Simulation summary

Task: estimate the DFT (r2SCAN) result for Hg₅ZnS₄TeSe (space group Pm, no. 6) (external pressure of 1 GPa).
Answer: longest Se–X distance (X = first-shell neighbor) 2.676 angstrom and relative volume change -1.732 %

Task: estimate the DFT (r2SCAN) result for Hg3TeSe2 (space group Cmc21) (-2% uniaxial strain along [001]).
Answer: longest Se–X distance (X = first-shell neighbor) 2.689 angstrom and average strain perpendicular to the loading direction 0.623 %